Simulation summary

Task: estimate the rev-vdW-DF2 result for the band of the Ga-O stretch of O bonded to Ga and W (one mode per cell) at the reacting site before the step O-H* + O-WF5* → (O)2WF4* + HF (earlier: WF6 binds at O-H and loses F as HF) on a-InGaZnO4 surface at a coverage of 6.9 OH/nm² (cell covering 1.2 square nanometres) (remark: not checked against measurements; one small patch, and a learned potential made the glass; less sure, as it couples to atoms that were held).
Answer: infrared intensity (per cell, field normal to the surface) 10 km/mol

Q: What does rev-vdW-DF2 give for the band of the umbrella of CH3 bonded to S (one mode per cell) at the reacting site after the step OH* + MeSO3H → O3SMe* + H2O on hydroxylated monoclinic HfO2(-111) with terminal and bridging OH densities of 2.3 and 2.3 nm⁻² respectively (cell covering 1.3 square nanometres) (remark: not checked against measurements; the product may have lower forms)?
A: The infrared intensity (per cell, field normal to the surface) is 10 km/mol.